Dy2Ni3Si5 (space group Ibam) by r2SCAN → volume-normalized absorption cross section of a small nanosphere in water (400–700 nm) 13 μm²/μm³, volume-normalized absorption cross section of a small nanosphere in water (700–1350 nm) 5.8 μm²/μm³
Y4ScIr5 (space group P4/mmm) by r2SCAN → volume-normalized absorption cross section of a small nanosphere in water (400–700 nm) 24 μm²/μm³, volume-normalized absorption cross section of a small nanosphere in water (700–1350 nm) 4.2 μm²/μm³
Y2CoIrAl4 (space group Amm2) by r2SCAN → volume-normalized absorption cross section of a small nanosphere in water (400–700 nm) 17 μm²/μm³, volume-normalized absorption cross section of a small nanosphere in water (700–1350 nm) 6.1 μm²/μm³
Y2Ga2GeSi (space group Amm2) by r2SCAN → volume-normalized absorption cross section of a small nanosphere in water (400–700 nm) 11 μm²/μm³, volume-normalized absorption cross section of a small nanosphere in water (700–1350 nm) 4.1 μm²/μm³
MgCu6Ga6 (space group Immm) by r2SCAN → volume-normalized absorption cross section of a small nanosphere in water (400–700 nm) 11 μm²/μm³, volume-normalized absorption cross section of a small nanosphere in water (700–1350 nm) 2.8 μm²/μm³
La2MgRh3Ga4 (space group P-4m2) by r2SCAN → volume-normalized absorption cross section of a small nanosphere in water (400–700 nm) 20 μm²/μm³, volume-normalized absorption cross section of a small nanosphere in water (700–1350 nm) 5.3 μm²/μm³
Sc2SbTe (space group P63/mmc) by r2SCAN+rVV10 → volume-normalized absorption cross section of a small nanosphere in water (400–700 nm) 13 μm²/μm³, volume-normalized absorption cross section of a small nanosphere in water (700–1350 nm) 8.9 μm²/μm³
Ca3Pd7P2 (space group Cmmm) by r2SCAN → volume-normalized absorption cross section of a small nanosphere in water (400–700 nm) 22 μm²/μm³, volume-normalized absorption cross section of a small nanosphere in water (700–1350 nm) 6.8 μm²/μm³